Computed values

According to r²SCAN+U, Mo$_2$O$_8$P (space group P2$_1$2$_1$2$_1$) has a principal EFG component V$_{zz}$ at the P site of 0.61 ×10²¹ V/m² and an EFG asymmetry (P) of 0.81.

At the r²SCAN level, γ-BeNa$_2$F$_4$ (space group Pnma) shows a B$_0$ of 43 GPa.

According to r²SCAN+rVV10, C$_{13}$H$_{12}$ClCuN$_9$S (space group Cmc2$_1$) has a mean Bader charge on copper atoms of 1.19 e, a mean Bader charge on carbon atoms of 0.63 e, a mean Bader charge on nitrogen atoms of -1.32 e, a mean Bader charge on hydrogen atoms of 0.26 e, a mean Bader charge on sulfur atoms of 0.12 e and a mean Bader charge on chlorine atoms of -0.77 e.

At the r²SCAN level, Al$_8$Mn$_4$Gd (space group I4/mmm) shows a logarithmic volume derivative of the magnetic moment of 0.80 and a K of 96.5 GPa.

According to r²SCAN, AcI$_2$Cl (space group Cmcm) has an E$_g$ (r2SCAN, no SOC) of 3.56 eV.

At the r²SCAN+rVV10 level, KBr7 (space group Cmcm) shows a m*$_e$ (∥ layers) of 5.5 mₑ, a DOS effective mass m$_d$* of the conduction band of 8.8 mₑ, a 300 K effective density of conduction-band states N$_C$ of 6.5e+20 cm^-3, a ΔE to next CB of 0.00 eV, a hole mass of 1.1 mₑ and an in-plane m$_h$* of 0.71 mₑ.

At the r²SCAN+rVV10 level, Sn$_4$SiAs$_6$ (space group Cc) shows an electron occupation of the 4p subshell per arsenic atom of 3.5 and a mean energy of the filled arsenic 4p states measured from the Fermi level of -3.21 eV.

At the r²SCAN level, SnZnCs$_2$ (space group Cmcm) shows a mean atoms-in-molecules (AIM) basin volume for Cs of 44.5 Å3, a mean atoms-in-molecules (AIM) basin volume for Zn of 32.8 Å3 and a mean atoms-in-molecules (AIM) basin volume for Sn of 54.8 Å3.

According to r²SCAN, TiAcO$_3$Cl (space group C2/m) has an electron occupation of the 2p subshell per oxygen atom of 4.8, an O 2p-band center vs. VBM (occupied states) of -1.65 eV, an electron occupation of the 3p subshell per chlorine atom of 5.4 and a Cl 3p-band center vs. VBM (occupied states) of -1.98 eV.

At the r²SCAN level, W$_5$Zn$_4$CuBa$_{10}$O$_{30}$ (space group C2/m) shows a closest W–O contact distance of 1.89 angstrom, a closest Cu–O contact distance of 2.06 angstrom, a closest Zn–O contact distance of 2.08 angstrom and a closest Ba–O contact distance of 2.82 angstrom.

According to r²SCAN, IrNi (space group P4/nmm) has an average spin moment m$_s$ per Ni site including the moments it induces of 0.87 μB.

According to r²SCAN+rVV10, GaBa$_3$Sb (space group C2/m) has a mean Bader charge on barium atoms of 1.03 e, a mean Bader charge on gallium atoms of -1.26 e and a mean Bader charge on antimony atoms of -1.84 e.

According to r²SCAN, Ga$_2$FeV$_3$ (space group Cmmm) has an electron occupation of the 3d subshell per vanadium atom of 4.0, a mean energy of the filled vanadium 3d states measured from the Fermi level of -1.82 eV, an electron occupation of the 3d subshell per iron atom of 6.6, a mean energy of the filled iron 3d states measured from the Fermi level of -3.03 eV, an electron occupation of the 4s subshell per gallium atom of 1.1 and a mean energy of the filled gallium 4s states measured from the Fermi level of -7.44 eV.

At the r²SCAN+rVV10 level, Fr$_3$Cl$_2$F (space group P$\bar{3}$m1) shows a formation energy from the elements of -2.4 eV per atom.

At the r²SCAN+rVV10 level, TlNa$_2$CsCl$_6$ (space group R3) shows a DOS effective mass m$_d$* of the conduction band of 1.3 mₑ, a 300 K effective density of conduction-band states N$_C$ of 3.9e+19 cm^-3, a ΔE to next CB of 3.80 eV, a hole mass of 5.5 mₑ, a m*$_{DOS}$,h of 14 mₑ and a valence-band effective DOS at 300 K of 1.3e+21 cm^-3.

According to r²SCAN+rVV10, AuFr$_3$Po (space group P6$_3$/m) has an Au–Au nearest-neighbor distance of 2.72 angstrom, a closest Fr–Au contact distance of 3.48 angstrom and a closest Fr–Po contact distance of 3.95 angstrom.